Calculated properties

Formula, Symmetry, System, Method, Remark, Result, observed
zinc-blende tin carbide, -, "B_Sn center, with 25% boron", HSEsol, -, calculated width of the largest electronic gap close to EF 1.665 eV; calculated gap between the highest occupied and lowest unoccupied levels 0.000 eV, -
TiGeO4, I41/a, -, LDA+U, -, calculated band gap 3.0 eV, -
Li3NaH4, Pm-3m, "neutral Va_Na center, 32-atom simulation cell", PBE+D3(BJ), doubtful, net μ_spin per cell 0.000 μB; maximum atom-resolved spin moment 0.000 μB, -
Li4Cl3Br, R-3m, -, HSE03, -, calculated band gap 6.1 eV, -
(11-20) wurtzite zinc telluride surface, -, thickness t = 6.5 Å, DFT-LDA, -, ionisation energy 5.7 eV, "ZnTe (cubic): ionisation energy = 5.76 eV (298 K, photoelectric threshold)"
rock-salt PbTe, Fm-3m, "neutral Pb interstitial, 32-atom cell, Te-rich", DFT (PBE), doubtful: it includes the strain energy of another functional's geometry, formation energy 3.8 eV, -
PbSe (lead selenide), -, "(110) film, thickness ≈ 15 Å, Ge substituted for the outermost Pb", DFT-LDA, -, work function 5.2 eV, -
Mg3Au, -, "(0001) film, about 8 Å thick, with Hg for the outermost Mg", DFT (PBEsol), -, work function 4.3 eV, -